Simulation summary

formula  case  functional  remark  binding energy (positive if bound) relative to 2 separate atoms of interstitial H 3.8 Å into the amorphous SiO2 (Fermi level at the VBM of Al0.25Ga0.75N) [eV]
near-interface O vacancy complexed with 2 H atoms for SiO$_2$ on the polar faces of Al$_{0.25}$Ga$_{0.75}$N  within amorphous SiO$_2$, 1.0 Å from interface 1 (Al$_{0.25}$Ga$_{0.75}$N (0001), metal face, against SiO$_2$)  r2SCAN  one site in one model; includes a wider rearrangement of the stack; the passivant doesn't stay bonded at the defect; not checked against measurements  -2.25